Simulation summary

Crystal  Space group  Case  Functional  Remark  Result
MoK2F6  P-3m1, #164  -  PBEsol+SOC  -  density of states within about 0.2 eV of the Fermi level 0.814 states/eV per atom; largest spin moment on one atom 1.663 μB; largest orbital moment on one atom, in size 0.257 μB
Al2Fe2Y  I4/mmm, #139  AFM stacking of FM (110) layers  r²SCAN  -  volume 17 Å³/atom
MnCa2N3  P-1, #2  -  PBEsol+DMFT  -  largest lasting moment of a d shell in the paramagnet 0.663 μB; largest instantaneous moment of a d shell 1.917 μB; mass enhancement of the quasiparticles 1.774
As2S2Te  R3m, #160  -  RPA@r²SCAN  doubtful: it includes the strain energy of another functional's geometry  energy of formation -0.1 eV/atom
FeCsO6I  P312, #149  at 5 GPa  PBEsol  -  refractive index at 589 nm 2.920; extinction coefficient at 589 nm 0.295; refractive index at 193 nm 1.607; onset of strong absorption (10 per μm) 2.218 eV
Hf2N2Se  Immm  -  PBEsol  -  onset of strong absorption (10 per μm) 2.930 eV; reflectance at 589 nm 27.93 %; refractive index at 589 nm 3.233; extinction coefficient at 589 nm 0.164; extinction coefficient at 193 nm 1.536; lowest optical phonon at the zone centre (negative if imaginary) 47.25 cm⁻¹
In4B2N3As3  P3m1  -  PBEsol  -  density of states within about 0.4 eV of the Fermi level 0.280 states/eV per atom
W2CrTe4Se2  P3m1  spins ferromagnetic  LDA  doubtful: it includes the strain energy of another functional's geometry  energy of formation -0.1 eV/atom